beta-Ga₂O₃ [C2/m], Ge_Ga-Mg_Ga pair, charge +1, spin 1/2, on the Ga site with 4 O at a mean 1.84 Å and the Ga site with 6 O at a mean 2.00 Å, about C1 symmetry, nucleus: Ga with 4 O at 1.82 to 1.91 Å, 3.25 Å from the atom with the most spin / DD-PBE0 on HSE06 geometries / Voronoi spin population of the atom: -0.004 electrons
beta-Si₃N₄ [P6₃/m], Irᵢ, charge 0, spin 1/2, about C1 symmetry, nucleus: Si with 4 N at 1.74 to 1.82 Å and 1 Ir at 2.34 Å, 2.34 Å from the atom with the most spin / r2SCAN on HSE06 geometries / Voronoi spin population of the atom: -0.004 electrons
cubic Y2O3 [Ia-3], F on O's site next to F on O's site, charge -1, spin 1/2, about C1 symmetry, nucleus: F with 4 Y at 2.34 to 2.49 Å and 1 F at 2.49 Å, part of the defect, 2.34 Å from the atom with the most spin / PBEsol on HSE06 geometries / Voronoi spin population of the atom: 0.005 electrons
zinc-blende SiGe [F-43m], interstitial vanadium (V, which isn't a vacancy), an ordered alloy, charge +2, spin 3/2, about Td symmetry, nucleus: Ge with 4 Si at 2.40 to 2.46 Å and 1 V at 2.82 Å, 2.82 Å from the atom with the most spin, mean of 6 alike / r2SCAN on HSE06 geometries / Voronoi spin population of the atom: 0.062 electrons